Calculated properties

Calculations on Ca₂GaSnN₃ (#2) with DFT (r2SCAN) yield a ρ_calc of 4.97 g/cm3, a signed distance to the hull of all other phases (positive above) of 46 meV per atom and a cohesive energy Ec of 4.25 eV per atom.
With r2SCAN+rVV10, we obtain for Sc₄Se₅ (#139) a ρ_calc of 4.75 g/cm3, a signed distance to the hull of all other phases (positive above) of 145 meV per atom, a cohesive energy Ec of 5.20 eV per atom and a total density of states (TDOS) at EF of 0.35 per eV per atom.
With r2SCAN+U, we obtain for Ni₂SiO₅ (#2) a ρ_calc of 4.08 g/cm3 and a signed distance to the hull of all other phases (positive above) of 23 meV per atom.
With r2SCAN+rVV10, we obtain for TiAlAs₂ (#31) a ρ_calc of 4.65 g/cm3, a signed distance to the hull of all other phases (positive above) of 43 meV per atom, a cohesive energy Ec of 4.50 eV per atom and a total density of states (TDOS) at EF of 0.34 per eV per atom.
With DFT (r2SCAN), we obtain for TbMgPb (#139) a ρ_calc of 8.20 g/cm3, a signed distance to the hull of all other phases (positive above) of -88 meV per atom and a total density of states (TDOS) at EF of 0.32 per eV per atom.
Calculations on GeSb₄Se₄ (#164) with r2SCAN+D4 yield a ρ_calc of 5.87 g/cm3, a signed distance to the hull of all other phases (positive above) of 39 meV per atom and a total density of states (TDOS) at EF of 0.01 per eV per atom.
With DFT (r2SCAN), we obtain for Co₂Rh₄Be₃Al₂ (#139) a ρ_calc of 8.10 g/cm3, a cohesive energy Ec of 5.22 eV per atom and a total density of states (TDOS) at EF of 0.306 per eV per atom.
With DFT (r2SCAN), we obtain for Sc₄Mg₃Ag₃ (#38) a ρ_calc of 4.41 g/cm3, a signed distance to the hull of all other phases (positive above) of 33 meV per atom, a cohesive energy Ec of 3.13 eV per atom and a total density of states (TDOS) at EF of 0.84 per eV per atom.
Calculations on Ca₄SnBi₄ (#64) with DFT (r2SCAN) yield a ρ_calc of 6.39 g/cm3, a signed distance to the hull of all other phases (positive above) of 66 meV per atom, a cohesive energy Ec of 3.07 eV per atom and a total density of states (TDOS) at EF of 0.20 per eV per atom.
With DFT (r2SCAN), we obtain for Ni₈Pt (#139) a ρ_calc of 11.02 g/cm3, a signed distance to the hull of all other phases (positive above) of 8 meV per atom, a cohesive energy Ec of 4.80 eV per atom and a total density of states (TDOS) at EF of 1.19 per eV per atom.
Calculations on Nb₃N (#182) with DFT (r2SCAN) yield a ρ_calc of 8.10 g/cm3, a cohesive energy Ec of 6.75 eV per atom and a total density of states (TDOS) at EF of 0.715 per eV per atom.
Calculations on AuHf2O5 (P21/c) with r2SCAN+U yield a ρ_calc of 9.79 g/cm3.
With r2SCAN+rVV10, we obtain for ZnAlPO (#1) a ρ_calc of 3.67 g/cm3, a signed distance to the hull of all other phases (positive above) of 139 meV per atom and a cohesive energy Ec of 4.45 eV per atom.
Calculations on Sc₅Sb₃Te₁₂ (#10) (no spin) with r2SCAN+rVV10 yield a ρ_calc of 5.51 g/cm3 and a cohesive energy Ec of 3.87 eV per atom.
Calculations on Co3ZrO5 (P63mc) with r2SCAN+U yield a ρ_calc of 5.37 g/cm3 and a signed distance to the hull of all other phases (positive above) of 79 meV per atom.
Calculations on Bi₂O₃ (#167) with DFT (r2SCAN) yield a ρ_calc of 9.58 g/cm3, a signed distance to the hull of all other phases (positive above) of 44 meV per atom and a cohesive energy Ec of 3.86 eV per atom. Experiment gives Bi2O3 (P21/c) a cohesive energy of 1735.6 kJ/mol (298.15 K, enthalpy of atomisation at 298 K). Experiment gives Bi2O3 (α, P21/c) a density of 9.2 g/cm³ (directly measured density).
With r2SCAN+U, we obtain for LaTi₇O₁₂ (#29) a ρ_calc of 4.70 g/cm3 and a signed distance to the hull of all other phases (positive above) of 92 meV per atom.
Calculations on Sb₂SiTe₅ (#15) with r2SCAN+rVV10 yield a ρ_calc of 5.85 g/cm3, a signed distance to the hull of all other phases (positive above) of 16 meV per atom, a cohesive energy Ec of 2.98 eV per atom and a total density of states (TDOS) at EF of 0.35 per eV per atom.
Calculations on NiHf₂O₆ (#2) with r2SCAN+U yield a ρ_calc of 8.61 g/cm3 and a signed distance to the hull of all other phases (positive above) of 65 meV per atom.
Calculations on In₃C₂F (#139) with DFT (r2SCAN) yield a ρ_calc of 5.34 g/cm3, a signed distance to the hull of all other phases (positive above) of 312 meV per atom, a cohesive energy Ec of 4.20 eV per atom and a total density of states (TDOS) at EF of 0.25 per eV per atom.
Calculations on Al23Sn12BAs23N (P3) (no spin) with r2SCAN+rVV10 yield a ρ_calc of 4.29 g/cm3, a cohesive energy Ec of 3.86 eV per atom and a total density of states (TDOS) at EF of 0.039 per eV per atom.
With DFT (r2SCAN), we obtain for HfTi₂N₄ (#2) a ρ_calc of 6.83 g/cm3, a signed distance to the hull of all other phases (positive above) of 73 meV per atom and a cohesive energy Ec of 6.67 eV per atom.
With r2SCAN+U, we obtain for MgCoSiO₄ olivine a ρ_calc of 3.97 g/cm3 and a signed distance to the hull of all other phases (positive above) of 13 meV per atom.
With DFT (r2SCAN), we obtain for GeSi₂O₂ (#1) a ρ_calc of 3.19 g/cm3, a signed distance to the hull of all other phases (positive above) of 61 meV per atom and a cohesive energy Ec of 5.53 eV per atom.
With r2SCAN+rVV10, we obtain for AuSbTe₃ (#164) a ρ_calc of 8.23 g/cm3, a signed distance to the hull of all other phases (positive above) of 36 meV per atom, a cohesive energy Ec of 2.89 eV per atom and a total density of states (TDOS) at EF of 0.28 per eV per atom.
With DFT (r2SCAN), we obtain for Na₃Os₅Pb₂ (#164) a ρ_calc of 10.42 g/cm3, a signed distance to the hull of all other phases (positive above) of 974 meV per atom, a cohesive energy Ec of 4.10 eV per atom and a total density of states (TDOS) at EF of 0.49 per eV per atom.
Calculations on MoMn (#221) with DFT (r2SCAN) yield a ρ_calc of 8.82 g/cm3, a cohesive energy Ec of 4.20 eV per atom and a total density of states (TDOS) at EF of 1.087 per eV per atom.
With r2SCAN+U, we obtain for NiSi₂O₅ (#57) a ρ_calc of 3.44 g/cm3 and a signed distance to the hull of all other phases (positive above) of 48 meV per atom.
Calculations on Bi₂NbO₅ (#2) with r2SCAN+rVV10 yield a ρ_calc of 8.06 g/cm3, a signed distance to the hull of all other phases (positive above) of 33 meV per atom, a cohesive energy Ec of 5.28 eV per atom and a total density of states (TDOS) at EF of 0.03 per eV per atom.
With DFT (r2SCAN), we obtain for Sr2YBiSe5 (Pnma) a ρ_calc of 5.40 g/cm3, a signed distance to the hull of all other phases (positive above) of 35 meV per atom and a cohesive energy Ec of 4.28 eV per atom.
Calculations on NiIn₄C₂ (#12) with r2SCAN+rVV10 yield a ρ_calc of 6.86 g/cm3, a signed distance to the hull of all other phases (positive above) of 51 meV per atom, a cohesive energy Ec of 4.46 eV per atom and a total density of states (TDOS) at EF of 0.31 per eV per atom.
With DFT (r2SCAN), we obtain for Cr7PdGa4 (P4/mmm) a ρ_calc of 7.61 g/cm3, a cohesive energy Ec of 3.45 eV per atom and a total density of states (TDOS) at EF of 0.335 per eV per atom.